Simulation summary

Task: estimate the DFT (r2SCAN) result for Na8SF6 (R-3) (remark: without LO-TO splitting).
Answer: highest phonon wavenumber at q = 0 (without LO–TO splitting) 332 1/cm

Q: What does DFT-PBEsol give for monoclinic K2ThSnS4 (P2/m) (at the lattice parameters of Tl2ThSnS4) (remark: without LO-TO splitting)?
A: The highest phonon wavenumber at q = 0 (without LO–TO splitting) is 288 1/cm.

Q: What does DFT-PBEsol give for Ta2RhSi2 (P4/mbm) (remark: without LO-TO splitting)?
A: The highest phonon wavenumber at q = 0 (without LO–TO splitting) is 484 1/cm.

Q: What does DFT (LDA) give for InSiS3 (P-31m) (+0.5% biaxial strain in the (0001) plane) (remark: without LO-TO splitting)?
A: The highest phonon wavenumber at q = 0 (without LO–TO splitting) is 573 1/cm.

Q: What does DFT (r2SCAN) give for monoclinic HgGa2S2Se2 (C2) (remark: without LO-TO splitting)?
A: The highest phonon wavenumber at q = 0 (without LO–TO splitting) is 346 1/cm.

Task: estimate the DFT (r2SCAN) result for tetragonal ordered Sn0.8Ge0.2Se (I4) (remark: without LO-TO splitting).
Answer: highest phonon wavenumber at q = 0 (without LO–TO splitting) 166 1/cm

Task: estimate the DFT (r2SCAN) result for orthorhombic BaAg2As4 (Fddd) (at the lattice parameters of BaAg2P4) (remark: without LO-TO splitting).
Answer: highest phonon wavenumber at q = 0 (without LO–TO splitting) 247 1/cm

Task: estimate the DFT (r2SCAN) result for Sc4Sb3Se (Pmm2) (remark: without LO-TO splitting).
Answer: highest phonon wavenumber at q = 0 (without LO–TO splitting) 289 1/cm

Q: What does DFT (r2SCAN) give for rhombohedral Zn2Cd3S3Se2 (R3m) (remark: without LO-TO splitting)?
A: The highest phonon wavenumber at q = 0 (without LO–TO splitting) is 322 1/cm.

Task: estimate the DFT (r2SCAN) result for KGaSe2 (C2/c) (remark: without LO-TO splitting).
Answer: highest phonon wavenumber at q = 0 (without LO–TO splitting) 285 1/cm

Q: What does HSE06+D3(BJ) give for monoclinic ordered Zr0.5Ti0.5Te2 (P2/m) ((100) plane strained biaxially by -1.2%) (remark: without LO-TO splitting)?
A: The highest phonon wavenumber at q = 0 (without LO–TO splitting) is 290 1/cm.

Task: estimate the PET-OMAD-S (machine-learned potential) result for cubic V3Mo (Fm-3m) (remark: without LO-TO splitting).
Answer: highest phonon wavenumber at q = 0 (without LO–TO splitting) 301 1/cm

Task: estimate the DFT-PBEsol result for rhombohedral Ag2PtF6 (R-3) (shear strain of +0.75% between the [1-100] and [0001] directions) (remark: without LO-TO splitting).
Answer: highest phonon wavenumber at q = 0 (without LO–TO splitting) 555 1/cm

Task: estimate the SevenNet-l3i5 (machine-learned potential) result for CaLa2HfO6 (R3) (remark: without LO-TO splitting).
Answer: highest phonon wavenumber at q = 0 (without LO–TO splitting) 631 1/cm

Q: What does PET-MAD-S 1.6 (machine-learned potential) give for rhombohedral FrNS3 (R3m) (remark: without LO-TO splitting)?
A: The highest phonon wavenumber at q = 0 (without LO–TO splitting) is 848 1/cm.

Q: What does DFT (r2SCAN) give for hexagonal RbIF2 (P63/mmc) (at the lattice parameters of CsIF2) (remark: without LO-TO splitting)?
A: The highest phonon wavenumber at q = 0 (without LO–TO splitting) is 451 1/cm.

Q: What does hybrid DFT (HSE06) give for rhombohedral PdPt2Bi2 (R-3m) (biaxially strained by +2% in the (0001) plane, cell otherwise fixed) (remark: without LO-TO splitting)?
A: The highest phonon wavenumber at q = 0 (without LO–TO splitting) is 153 1/cm.

Q: What does DFT-PBEsol give for orthorhombic Mg2ZnCdHf2O8 (Imm2) (remark: without LO-TO splitting)?
A: The highest phonon wavenumber at q = 0 (without LO–TO splitting) is 679 1/cm.

Q: What does PET-OMAD-S (machine-learned potential) give for tetragonal Ta2Co (I4/mcm) ((001) plane strained biaxially by -1%) (remark: without LO-TO splitting)?
A: The highest phonon wavenumber at q = 0 (without LO–TO splitting) is 286 1/cm.

Q: What does SevenNet-l3i5 (machine-learned potential) give for orthorhombic GaAl3Sb3As (Pmm2) (remark: without LO-TO splitting)?
A: The highest phonon wavenumber at q = 0 (without LO–TO splitting) is 303 1/cm.

Task: estimate the hybrid DFT (HSE06) result for tetragonal Ag2CuIn (I4/mmm) (remark: without LO-TO splitting).
Answer: highest phonon wavenumber at q = 0 (without LO–TO splitting) 158 1/cm

Task: estimate the DFT (LDA) result for trigonal Ge4SiC3 (P3m1) (remark: without LO-TO splitting).
Answer: highest phonon wavenumber at q = 0 (without LO–TO splitting) 1021 1/cm

Q: What does DFT-PBEsol give for tetragonal MgCdZn2S4 (P-42m) (remark: without LO-TO splitting)?
A: The highest phonon wavenumber at q = 0 (without LO–TO splitting) is 356 1/cm.

Task: estimate the DFT (r2SCAN) result for monoclinic ordered Mo0.75W0.25O3 (Cm) ((001) plane strained biaxially by -1.2%) (remark: without LO-TO splitting).
Answer: highest phonon wavenumber at q = 0 (without LO–TO splitting) 1042 1/cm

Task: estimate the SevenNet-0+D3(BJ) (machine-learned potential) result for tetragonal MgAg2TiSe4 (I-4) (remark: without LO-TO splitting).
Answer: highest phonon wavenumber at q = 0 (without LO–TO splitting) 303 1/cm

Q: What does HSE06+D3(BJ) give for hexagonal TaWS4 (P-6m2) (remark: without LO-TO splitting)?
A: The highest phonon wavenumber at q = 0 (without LO–TO splitting) is 450 1/cm.

Q: What does DFT (r2SCAN) give for orthorhombic Hf2ZrN (Cmmm) (uniaxial strain ∥ [010]: +2.4%, transverse dimensions constant) (remark: without LO-TO splitting)?
A: The highest phonon wavenumber at q = 0 (without LO–TO splitting) is 603 1/cm.

Task: estimate the DFT (r2SCAN) result for A15 Ta (remark: without LO-TO splitting).
Answer: highest phonon wavenumber at q = 0 (without LO–TO splitting) 230 1/cm

Task: estimate the DFT (r2SCAN) result for trigonal Sn3Ge8C (P3m1) (remark: without LO-TO splitting).
Answer: highest phonon wavenumber at q = 0 (without LO–TO splitting) 594 1/cm

Task: estimate the DFT-PBEsol result for orthorhombic Sn2OFBr (Cmme) (shear strain of +1.8% between the [010] and [001] directions) (remark: without LO-TO splitting).
Answer: highest phonon wavenumber at q = 0 (without LO–TO splitting) 417 1/cm

Q: What does hybrid DFT (HSE06) give for B2 RuAl (Pm-3m) (+1.5% biaxial strain in the (110) plane) (remark: without LO-TO splitting)?
A: The highest phonon wavenumber at q = 0 (without LO–TO splitting) is 321 1/cm.

Task: estimate the DFT (r2SCAN) result for trigonal In4P2AsSb (P3m1) (remark: without LO-TO splitting).
Answer: highest phonon wavenumber at q = 0 (without LO–TO splitting) 320 1/cm